Simulation summary

- CrMo in Cmmm, 1 + 1 superlattice: PBEsol density 9.166 g/cm³, mean nearest-neighbour distance 2.567 angstrom, length of lattice vector a 3.012 angstrom, cell length b 4.281 angstrom, c 4.157 angstrom, Cr–neighbour distance averaged over the 8 closest atoms 2.592 angstrom
- Ba2ZrTiO6 in P4/mmm, 2 + 2 superlattice: r2SCAN (remark: doubtful) harmonic mean of the directional hole effective masses 2.045 m0